Task: estimate the hybrid DFT (HSE06) result for LaAm5N6 [C2/m].
Answer: calculated band gap 0.00 eV

Task: estimate the hybrid DFT (HSE06) result for monoclinic MoFeLiO<sub>4</sub>Cl [P2<sub>1</sub>/m].
Answer: calculated band gap 2.85 eV

Task: estimate the hybrid DFT (HSE06) result for tetragonal CaCsSb [P4/nmm].
Answer: calculated band gap 2.35 eV

Q: What does r2SCAN+rVV10 give for monoclinic BiAgCaTe<sub>3</sub> [P2<sub>1</sub>/m]?
A: The calculated band gap is 1.16 eV.

Q: What does r2SCAN+rVV10 give for triclinic SnKCsTe<sub>2</sub>Se [P-1]?
A: The calculated band gap is 1.37 eV.

Task: estimate the hybrid DFT (HSE06) result for CsAcSe2 [R-3m].
Answer: calculated band gap 3.19 eV

Q: What does hybrid DFT (HSE06) give for monoclinic U<sub>2</sub>PaK<sub>3</sub>Te<sub>6</sub> [C2/m]?
A: The calculated band gap is 0.00 eV.

Q: What does DFT (r2SCAN) give for Ba8IrAg2Au [P2/m]?
A: The calculated band gap is 0.00 eV.

Task: estimate the hybrid DFT (HSE06) result for orthorhombic Ba<sub>2</sub>SiSe<sub>4</sub> [Ama2].
Answer: calculated band gap 3.48 eV

Q: What does hybrid DFT (HSE06) give for tetragonal GdRbF<sub>4</sub> [P4/mmm]?
A: The calculated band gap is 8.18 eV.

Q: What does hybrid DFT (HSE06) give for orthorhombic PdCoZnO<sub>4</sub> [Imma]?
A: The calculated band gap is 1.14 eV.

Task: estimate the hybrid DFT (HSE06) result for LiNiMnO4 [Imma].
Answer: calculated band gap 2.01 eV

Q: What does GW (G0W0@r2SCAN) give for Ba3TeS2 [P-3m1]?
A: The calculated band gap is 3.01 eV.

Task: estimate the hybrid DFT (HSE06) result for cubic U<sub>3</sub>CdCs<sub>4</sub>O<sub>12</sub> [Im-3m].
Answer: calculated band gap 3.63 eV

Q: What does hybrid DFT (HSE06) give for orthorhombic ThCuLiS<sub>3</sub> [Cmcm]?
A: The calculated band gap is 2.60 eV.

Task: estimate the hybrid DFT (HSE06) result for monoclinic Th<sub>4</sub>GeSe<sub>2</sub>S [P2/m].
Answer: calculated band gap 0.00 eV